Calculated properties

NbRh [P2/m, #10], (100) surface plane, outermost layer a half-occupied layer of Rh, subsurface NbRh
functional: r2SCAN
work function φ: 4.47 eV

cubic Laves phase UMn$_2$, (110) surface plane, outermost layer a half-occupied layer of Mn, subsurface UMn
functional: r2SCAN
work function φ: 3.87 eV

Ag6CoF12 [R-3], (10-11) surface, ending in 2 F over Ag
functional: r2SCAN
work function φ: 6.29 eV

Ti$_6$ON$_2$ [P$\bar{3}$1m, #162], (10$\bar{1}$0) surface plane, outermost layer Ti$_2$O, subsurface Ti$_2$N
functional: r2SCAN
work function φ: 3.15 eV

Sr2FeMoO6 (strontium iron molybdate) [Fm-3m], (100) face, FeMoO4 termination above Sr2O2
functional: r2SCAN
work function φ: 4.02 eV

TaNi$_4$Pd [F$\bar{4}$3m, #216], (111) surface plane, outermost layer Pd, subsurface Ni
functional: r2SCAN
work function φ: 5.07 eV

TiRhPtIn [I-4m2], (112) surface, ending in TiRhPtIn over TiRhPtIn
functional: r2SCAN
work function φ: 4.39 eV

Mn$_4$Co$_3$ [R$\bar{3}$, #148], (10$\bar{1}$1) surface plane, outermost layer Mn, subsurface Co, Mn, Co and Mn
functional: r2SCAN
work function φ: 4.03 eV

MnCu$_3$ [I4/mmm, #139], (001) surface plane, outermost layer 2 Cu, subsurface MnCu
functional: r2SCAN
work function φ: 4.43 eV

BaPt$_3$Au$_2$ [P6/mmm, #191], (11$\bar{2}$1) surface plane, outermost layer Pt, subsurface BaPt$_2$Au$_2$
functional: r2SCAN
work function φ: 4.51 eV

Ba$_{10}$Cu$_5$O$_{17}$ [P$\bar{1}$, #2], (011) surface plane, outermost layer Ba$_5$O$_5$, subsurface Cu$_5$O$_7$
functional: r2SCAN
work function φ: 2.33 eV

BaMg$_2$InGa [I4mm, #107], (001) surface plane, outermost layer a half-occupied layer of Ba, subsurface Ga
functional: r2SCAN
work function φ: 2.20 eV

LaFe12B6 [R-3m], (02-21) surface, ending in 2 Fe over Fe2B
functional: r2SCAN
work function φ: 4.52 eV

Ti$_6$Sn$_2$N [P$\bar{3}$m1, #164], (0001) surface plane, outermost layer Ti$_3$Sn, subsurface N
functional: r2SCAN
work function φ: 4.00 eV

Ni$_7$Pt [Fm$\bar{3}$m, #225], (100) surface plane, outermost layer 4 Ni, subsurface Ni$_3$Pt
functional: r2SCAN
work function φ: 4.92 eV

LaPd6Ga4 [P-6m2], (0001) surface, ending in Pd3Ga3 over LaPd3Ga
functional: r2SCAN
work function φ: 4.67 eV

Fe$_3$S [I$\bar{4}$, #82], (100) surface plane, outermost layer Fe, subsurface S and Fe
functional: r2SCAN
work function φ: 4.27 eV

Nb$_6$RuPd [Pm$\bar{3}$, #200], (100) surface plane, outermost layer a half-occupied layer of Nb, subsurface Nb$_2$Ru
functional: r2SCAN
work function φ: 4.15 eV

Pd$_{16}$S$_7$ [I$\bar{4}$3m, #217], (110) surface plane, outermost layer Pd, subsurface 2 Pd
functional: r2SCAN
work function φ: 4.70 eV

LaAg$_3$Al$_2$ [P6/mmm, #191], (0001) surface plane, outermost layer 3 Ag, subsurface LaAl$_2$
functional: r2SCAN
work function φ: 4.37 eV

Ca2Ag3Au [Cm], (001) surface, ending in Ag over CaAu
functional: r2SCAN
work function φ: 3.62 eV

Lu$_2$CoAl$_3$ [P6$_3$/mmc, #194], (10$\bar{1}$1) surface plane, outermost layer a half-occupied layer of Co, subsurface Al
functional: r2SCAN
work function φ: 3.57 eV

L12 Zr$_3$Al, (100) surface plane, outermost layer 2 Zr, subsurface ZrAl
functional: r2SCAN
work function φ: 4.04 eV

MnAl$_{12}$ [Im$\bar{3}$, #204], (110) surface plane, outermost layer Al, subsurface 2 Al
functional: r2SCAN
work function φ: 4.59 eV